When monoclinic CaHf5Pd [C2/m, monoclinic] is calculated with r2SCAN meta-GGA, the magnetic moment per atom is 0.0 μ_B/atom.
We ran r2SCAN+rVV10 on orthorhombic PdC (palladium monocarbide) [Cmmm, orthorhombic] and found that its formation energy is 1.0 eV per atom.
When tetragonal FeCoAl3 [P4mm, tetragonal] is calculated with r2SCAN meta-GGA, the ρ_calc is 5.38 g/cc, the energy above the convex hull of competing phases is 22 meV per atom, the atomization energy per atom is 4.38 eV per atom and the DOS at the Fermi level is 0.18 per eV per atom.
We ran r2SCAN meta-GGA on monoclinic GaSi3N5 [Cm, monoclinic] and found that its formation energy is -1.0 eV per atom.
We ran r2SCAN+U on tetragonal Ti2TcO6 [P42/mnm, tetragonal] and found that its ρ_calc is 5.01 g/cc.
When tetragonal V8Si3O16 [P-4m2, tetragonal] is calculated with r2SCAN+U, the formation energy is -2.6 eV per atom.
When hexagonal Co15Ni2Pd [P-62m, hexagonal] is calculated with r2SCAN meta-GGA, the bulk modulus B is 223 GPa.
When orthorhombic Bi2CoO4 [Fddd, orthorhombic] is calculated with HSE06 hybrid DFT, the calculated smallest direct gap is 1.88 eV.
When rhombohedral Ba7Zr3P4 [R-3, rhombohedral] is calculated with the learned potential PET-MAD, at its own relaxed structure and not DFT's, the V_0 (MLIP-relaxed structure) is 38.60 Å3/atom, the E_f (MLIP energies, MLIP-relaxed geometries) is -0.646 eV per atom and the MLIP energy above competing phases (MLIP-relaxed structures) is 330 meV per atom.
When Y(BH4)3 [Fm-3c] is calculated with r2SCANh, the volume per atom is 10 Å3/atom.
When orthorhombic ZrRu2O7 [Pnna, orthorhombic] is calculated with r2SCAN+rVV10, the magnetic moment per atom is 0.0 μ_B/atom.
We ran r2SCAN+rVV10 on monoclinic Lu2In3P5 [P21/c, monoclinic] and found that its formation energy is -0.9 eV per atom.